DFT results

Compound & Symmetry & System & Method & Result \\
\hline
LuOI & No. 129 & - & r2SCAN+rVV10 & crystallographic density D$_x$ 7.81 g/cm3; energy relative to competing phases -92 meV/atom; E$_{coh}$ per atom 5.92 eV per atom \\
NaSbO3 & Fd-3m & - & r2SCAN & average lattice thermal conductivity κ$_L$ at 300 K without isotope scattering (Boltzmann transport equation, r2SCAN) 3.78 W m-1 K-1; four-phonon contribution to the total scattering rate of heat-carrying phonons at 300 K (BTE, r2SCAN) 14 % \\
KPb2 & Fd-3m & - & r2SCAN & crystallographic density D$_x$ 7.11 g/cm3; energy relative to competing phases 30 meV/atom; E$_{coh}$ per atom 2.42 eV per atom; electronic DOS g(E$_F$) 0.48 per eV per atom \\
intermetallic Y$_2$MgPt & No. 225 & - & r2SCAN & crystallographic density D$_x$ 7.11 g/cm3; energy relative to competing phases 152 meV/atom; E$_{coh}$ per atom 4.54 eV per atom; electronic DOS g(E$_F$) 0.42 per eV per atom \\
europium platinum boride EuPt$_3$B & No. 99 & - & r2SCAN & ΔE$_f$ -0.8 eV per atom \\
K$_5$NaO$_2$Cl$_2$ & No. 38 & - & r2SCAN+rVV10, for one domain at 0 K & magnitude of the longitudinal piezoelectric coefficient d$_{33}$ along c 4.3 pC/N \\
lithium rhenium nitride LiReN$_2$ & No. 160 & temperature: 300 & r2SCAN & four-phonon contribution to the total scattering rate of heat-carrying phonons at 300 K (BTE, r2SCAN) 8 %; r2SCAN BTE mean free path Λ$_{50}$ at 50% thermal conductivity accumulation at 300 K 100.2 nm \\
V2CrB6 & P6/mmm & - & PBEsol & crystallographic density D$_x$ 5.31 g/cm3; electronic DOS g(E$_F$) 0.42 per eV per atom \\
yttrium ruthenium silicide Y$_3$Ru$_2$Si$_3$ & No. 63 & - & r2SCAN & crystallographic density D$_x$ 5.96 g/cm3; energy relative to competing phases -7 meV/atom; E$_{coh}$ per atom 5.78 eV per atom; electronic DOS g(E$_F$) 0.38 per eV per atom \\
intermetallic LiMgGa & No. 156 & - & r2SCAN & crystallographic density D$_x$ 3.19 g/cm3; E$_{coh}$ per atom 2.24 eV per atom; electronic DOS g(E$_F$) 0.236 per eV per atom \\
Bi2GeTeSe3 & R3m & - & derived from perturbation theory for the dielectric response (r2SCAN) & maximum principal refractive index n$_{max}$ 5.00; mean Born dynamical charge on Ge 5.37 e \\
KAg3Nb4O12 & Pm & - & r2SCAN & ΔE$_f$ -2.2 eV per atom \\
CsBrCl4 & P-1 & - & HSE06 & computed bandgap 3.7 eV \\
intermetallic TiPtZn$_2$ & No. 216 & - & r2SCAN & ΔE$_f$ -0.6 eV per atom \\
potassium sodium sulfide KNaS & No. 62 & - & r2SCAN & static dielectric constant κ 8 \\
PbNb$_2$CCl$_2$ & No. 164 & wavelength: 633, thickness: 10 & PBEsol & minimum plasma energy over polarizations 0.61 eV; reflectivity R(λ = 633 nm) 51 %; −ε$_1$/ε$_2$ at 633 nm 0.05; L* value 76; a* (CIE 1976 L*a*b*) 4; b* (yellowness/blueness) -3 \\